First-principles data

When an interstitial O atom near the interface of Al₂SiO₅ with GaN(0001) (4.6 Å into amorphous Al₂SiO₅ from interface 2 (N face, (000-1), of GaN against Al₂SiO₅), bonded to 2 Al + 1 O at charge 0 and to 2 Al at charge -2) is calculated with HISS (remark: one site in one model; a metastable level in HSE06; its depth differs with its charge; the same calculation in HSE06 missed its lab check), the ε(0/-1) − E_VBM, GaN is 1.90 eV.